First-principles data

α-Al2O3 in R-3c, Si on Al's site, charge 0, spin 1/2, about C3 symmetry, nucleus: O with 3 Al at 1.80 to 1.92 Å, 2.32 Å from the atom with the most spin, mean of 3 alike by hybrid DFT (HSE06) (remark: this charge is never the stable one) → local p-channel spin population (PAW-sphere projection) 0.055 electrons
monoclinic HfO2 in P21/c, Co on Hf's site, charge -2, spin 3/2, about C1 symmetry, nucleus: O with 2 Hf at 1.98 to 2.05 Å and 1 Co at 2.09 Å, 2.09 Å from the atom with the most spin by hybrid DFT (HSE06) → local p-channel spin population (PAW-sphere projection) 0.023 electrons
monoclinic O2Zr, titanium-for-zirconium substitution, charge +1, spin 1/2, about C1 symmetry, nucleus: O with 1 Ti at 1.86 Å and 2 Zr at 2.19 to 2.24 Å, 2.61 Å from the atom with the most spin by hybrid DFT (HSE06) (remark: a lower, rearranged state exists) → local p-channel spin population (PAW-sphere projection) 0.071 electrons
β-N4Si3 in No. 176, oxygen-for-nitrogen substitution paired with a carbon-for-silicon substitution, charge -2, spin 1/2, on the N site with 3 Si at a mean 1.74 Å, about C1 symmetry, nucleus: N with 1 C at 1.46 Å and 2 Si at 1.74 Å, 1.46 Å from the atom with the most spin by hybrid DFT (HSE06) → local p-channel spin population (PAW-sphere projection) 0.030 electrons
HfO4Zr in No. 7, nitrogen-for-oxygen substitution, polar orthorhombic phase, Hf and Zr in alternate (001) planes, charge +2, spin 1/2, on the O site with 2 Hf and 1 Zr at a mean 2.11 Å, about C1 symmetry, nucleus: O with 2 Hf at 2.12 to 2.28 Å and 2 Zr at 2.16 to 2.20 Å, 2.52 Å from the atom with the most spin by hybrid DFT (HSE06) → local p-channel spin population (PAW-sphere projection) 0.010 electrons
α-quartz O2Si in No. 154, silver at an interstitial site, charge +2, spin 1/2, about C2 symmetry, nucleus: O with 2 Si at 1.64 to 1.66 Å and 1 Ag at 2.41 Å, 2.41 Å from the atom with the most spin, mean of 2 alike by hybrid DFT (HSE06) → local p-channel spin population (PAW-sphere projection) 0.048 electrons
hafnon (HfO4Si), hafnium vacancy, charge -3, spin 1/2, about Cs symmetry, nucleus: O with 1 Si at 1.63 Å and 2 Hf at 2.11 to 2.31 Å, 2.84 Å from the atom with the most spin, mean of 2 alike by hybrid DFT (HSE06) (remark: this charge is never the stable one) → local p-channel spin population (PAW-sphere projection) 0.017 electrons
cubic O3Y2, native oxygen interstitial, charge +1, spin 1/2, about C1 symmetry, nucleus: O with 4 Y at 2.22 to 2.33 Å, 2.94 Å from the atom with the most spin by hybrid DFT (HSE06) → local p-channel spin population (PAW-sphere projection) 0.017 electrons
wurtzite GaN, nitrogen–gallium divacancy, charge +2, spin 1, about Cs symmetry, nucleus: N with 3 Ga at 1.87 to 1.89 Å, 3.39 Å from the atom with the most spin by hybrid DFT (HSE06) → local p-channel spin population (PAW-sphere projection) 0.103 electrons
wurtzite OZn, nitrogen-for-oxygen substitution, charge 0, spin 1/2, about Cs symmetry, nucleus: O with 4 Zn at 1.97 to 1.99 Å, 3.16 Å from the atom with the most spin, mean of 2 alike by hybrid DFT (HSE06) (remark: its structure isn't quite that of the measured centre) → local p-channel spin population (PAW-sphere projection) 0.025 electrons
wurtzite AlN, oxygen at an interstitial site, charge -1, spin 1/2, about Cs symmetry, nucleus: N with 4 Al at 1.84 to 1.96 Å, 2.41 Å from the atom with the most spin by hybrid DFT (HSE06) (remark: this charge is never the stable one) → local p-channel spin population (PAW-sphere projection) 0.074 electrons
N2OSi2 in No. 36, zinc-for-silicon substitution, charge 0, spin 1, about C1 symmetry, nucleus: O with 2 Si at 1.61 to 1.63 Å, 2.66 Å from the atom with the most spin by hybrid DFT (HSE06) → local p-channel spin population (PAW-sphere projection) 0.019 electrons
beta-Ga2O3, zinc-for-gallium substitution, charge 0, spin 1/2, on the Ga site with 4 O at a mean 1.84 Å, about Cs symmetry, nucleus: O with 3 Ga at 1.84 to 1.92 Å, 2.78 Å from the atom with the most spin, mean of 2 alike by hybrid DFT (HSE06) → local p-channel spin population (PAW-sphere projection) 0.018 electrons
bixbyite In2O3 in Ia-3, interstitial O next to interstitial O, charge +1, spin 1/2, about C1 symmetry, nucleus: O with 1 O at 1.33 Å and 2 In at 2.23 to 2.28 Å, 1.33 Å from the atom with the most spin by hybrid DFT (HSE06) → local p-channel spin population (PAW-sphere projection) 0.290 electrons